the reaction CHCCHCHC* → CCHCHC* + CH* on Ir(111)
functional: harmonic transition-state theory on r²SCAN+rVV10//rev-vdW-DF2
remark: the same calculation in rev-vdW-DF2 missed its lab check on barriers; no saddle, as the path falls straight to the products
log10 of the forward rate constant in s⁻¹ (200 °C): 3.2
log10 of the forward rate constant in s⁻¹ (300 °C): 4.9
log10 of the forward rate constant in s⁻¹ (400 °C): 6.1
log10 of the backward rate constant in s⁻¹ (300 °C, per site at unit coverages): -1.0

surface reaction HCOOH* + I* ⟶ HCOO* + HI* on the Mo(321) slab
functional: harmonic transition-state theory on rev-vdW-DF2
remark: this method missed its lab check on barriers
log10 of the forward rate constant in s⁻¹ (200 °C, per site at unit coverages): 0.8
log10 of the forward rate constant in s⁻¹ (300 °C, per site at unit coverages): 2.9
log10 of the forward rate constant in s⁻¹ (400 °C, per site at unit coverages): 4.4
log10 of the backward rate constant in s⁻¹ (300 °C, per site at unit coverages): 10.7

the reaction CH2OH* → CHOH* + H* on Co/Si-terminated CoSi(100)
functional: harmonic transition-state theory on optB88-vdW//rev-vdW-DF2
remark: the same calculation in rev-vdW-DF2 missed its lab check on barriers
log10 of the forward rate constant in s⁻¹ (200 °C): 8.8
log10 of the forward rate constant in s⁻¹ (300 °C): 9.6
log10 of the forward rate constant in s⁻¹ (400 °C): 10.2
log10 of the backward rate constant in s⁻¹ (300 °C, per site at unit coverages): 11.2

reaction Ti(N(CH3)2)2(NH2)Cl2* → Ti(N(CH3)2)2(NH)Cl2* + H* on N/Ti-terminated TiN(100)
functional: harmonic transition-state theory on rev-vdW-DF2
remark: this method missed its lab check on barriers
log10 of the forward rate constant in s⁻¹ (200 °C): 2.0
log10 of the forward rate constant in s⁻¹ (300 °C): 3.9
log10 of the forward rate constant in s⁻¹ (400 °C): 5.2
log10 of the backward rate constant in s⁻¹ (300 °C, per site at unit coverages): 7.2

reaction Al(N(CH3)2)3I* → Al(N(CH3)2)2I* + N(CH3)2* on Al-terminated θ-CuAl2(001)
functional: harmonic transition-state theory on rev-vdW-DF2
remark: this method missed its lab check on barriers; DFT didn't follow the whole path
log10 of the forward rate constant in s⁻¹ (200 °C): 5.8
log10 of the forward rate constant in s⁻¹ (300 °C): 7.0
log10 of the forward rate constant in s⁻¹ (400 °C): 7.8
log10 of the backward rate constant in s⁻¹ (300 °C, per site at unit coverages): 4.5

dissociation of adsorbed SiCl$_2$I$_2$ into SiCl$_2$I* and I* on Si-terminated C54 TiSi$_2$(111)
functional: harmonic transition-state theory on RPBE//rev-vdW-DF2
remark: the reactant is unbound in this method, so this means little
log10 of the forward rate constant in s⁻¹ (200 °C): 10.0
log10 of the forward rate constant in s⁻¹ (300 °C): 10.4
log10 of the forward rate constant in s⁻¹ (400 °C): 10.8

decomposition of adsorbed CHC to adsorbed CH and adsorbed atomic carbon on the Rh(111) surface
functional: harmonic transition-state theory on r²SCAN+rVV10//rev-vdW-DF2
remark: the same calculation in rev-vdW-DF2 missed its lab check on barriers; the slab's lower magnetic state isn't used
log10 of the forward rate constant in s⁻¹ (200 °C): 3.9
log10 of the forward rate constant in s⁻¹ (300 °C): 5.4
log10 of the forward rate constant in s⁻¹ (400 °C): 6.5
log10 of the backward rate constant in s⁻¹ (300 °C, per site at unit coverages): 0.5

reaction Ru(dmbd)* → Ru* + dmbd* on Al-terminated RuAl(100), dmbd: 2,3-dimethylbutadiene
functional: harmonic transition-state theory on r²SCAN+rVV10//rev-vdW-DF2
remark: the same calculation in rev-vdW-DF2 missed its lab check on barriers; DFT didn't follow the whole path
log10 of the forward rate constant in s⁻¹ (200 °C): -3.9
log10 of the forward rate constant in s⁻¹ (300 °C): -1.1
log10 of the forward rate constant in s⁻¹ (400 °C): 0.8
log10 of the backward rate constant in s⁻¹ (300 °C, per site at unit coverages): 8.5

H loss from cyclic CH$_2$CH$_2$CH$_2$CH$_2$CH$_2$* to cyclic CH$_2$CH$_2$CH$_2$CH$_2$CH* and adsorbed H on Si-terminated TaSi$_2$(10$\bar{1}$2)
functional: harmonic transition-state theory on optB88-vdW//rev-vdW-DF2
remark: the same calculation in rev-vdW-DF2 missed its lab check on barriers; the barrier may be too low, as DFT didn't follow the whole path
log10 of the forward rate constant in s⁻¹ (200 °C): -0.7
log10 of the forward rate constant in s⁻¹ (300 °C): 1.4
log10 of the forward rate constant in s⁻¹ (400 °C): 3.0
log10 of the backward rate constant in s⁻¹ (300 °C, per site at unit coverages): 1.5
log10 of the reaction probability per collision from the gas (300 °C): -9.8

CHNH(a) → CNH(a) + H(a) on the Al-terminated (110) face of Al$_3$Ti
functional: harmonic transition-state theory on optB88-vdW//rev-vdW-DF2
remark: the same calculation in rev-vdW-DF2 missed its lab check on barriers
log10 of the forward rate constant in s⁻¹ (200 °C): 3.9
log10 of the forward rate constant in s⁻¹ (300 °C): 5.7
log10 of the forward rate constant in s⁻¹ (400 °C): 6.9
log10 of the backward rate constant in s⁻¹ (300 °C, per site at unit coverages): 9.5

reaction Ru(cod)(CO)2* → Ru(CO)2* + cod* on Ru(0001), cod: 1,5-cyclooctadiene
functional: harmonic transition-state theory on rev-vdW-DF2
remark: this method missed its lab check on barriers; a much lower path may exist; DFT didn't follow the whole path; the saddle is mainly another motion than the bond's breaking
log10 of the forward rate constant in s⁻¹ (200 °C): -4.8
log10 of the forward rate constant in s⁻¹ (300 °C): -1.4
log10 of the forward rate constant in s⁻¹ (400 °C): 1.0
log10 of the backward rate constant in s⁻¹ (300 °C, per site at unit coverages): -2.9

the reaction Al(CH3)2(Cp)* → Al(CH3)2* + (Cp)* on Al-terminated Al3Ta(110)
functional: harmonic transition-state theory on optB88-vdW//rev-vdW-DF2
remark: the same calculation in rev-vdW-DF2 missed its lab check on barriers; the barrier may be far too high, as the path may not begin at the reactant's lowest pose
log10 of the forward rate constant in s⁻¹ (200 °C): 9.9
log10 of the forward rate constant in s⁻¹ (300 °C): 10.5
log10 of the forward rate constant in s⁻¹ (400 °C): 11.0
log10 of the backward rate constant in s⁻¹ (300 °C, per site at unit coverages): 9.0
log10 of the reaction probability per collision from the gas (300 °C): 0.0